Simulation summary

At the r2SCAN level, a Si DB backed by three O atoms near the Si0.75Ge0.25(001)/SiO2 interface, Si0.75Ge0.25 strained to Si (3.6 Å into the amorphous SiO2 from interface 2, total charge 0, reaction: Si• + HCl → Si-Cl + H) (remark: one path at one site in one model; the released atom ends up bonded, not free; an end point may not be fully relaxed; more than one step, with one saddle converged; the path dips below its start; only H's modes are counted, with one too many at the saddle; not checked against measurements) shows a change in forward barrier height due to zero-point energy, for hydrogen of 0.058 eV, a ZPE correction to E_a,fwd with D in place of H of 0.041 eV, a ΔE_ZPE,rev (H) of -0.052 eV, a ΔZPE‡_rev (D) of -0.037 eV, a ΔE_ZPE (reaction, H) of 0.109 eV and a reaction ZPE change, products minus reactants, with D of 0.077 eV.
At the r2SCAN level, Si dangling bond with two Si and one O back bonds near the Si(001)/SiO2 interface (1.2 Å into the Si from interface 1, total charge 0, reaction: Si• + H2 → Si-H + H) (remark: one path at one site in one model; the released atom ends up bonded, not free; only H's modes are counted; the same calculation in HSE06 missed its lab check) shows a change in forward barrier height due to zero-point energy, for hydrogen of -0.147 eV, a ZPE correction to E_a,fwd with D in place of H of -0.104 eV, a ΔE_ZPE,rev (H) of -0.200 eV, a ΔZPE‡_rev (D) of -0.141 eV, a ΔE_ZPE (reaction, H) of 0.053 eV and a reaction ZPE change, products minus reactants, with D of 0.038 eV.